Crystal, Space group, System, Theory, Remark, Decrease in the lattice contribution to the thermal conductivity at 300 K [%], Δ(1/κ) at 300 K [m K/kW]
4H-CSi, P6_3mc, "Mo_Si, 4H structure, k site of the Si sublattice, charge state 0, 2S = 2, n_def = 1e20 cm⁻³, isotropic average", HSE06 (partly with r²SCAN force constants) + T-matrix and Boltzmann transport, "the same calculation in r2SCAN missed its lab check; leaves out scattering by the defect's spin or reorientation; from a small supercell, whose images affect the defect strongly", 62, 3.5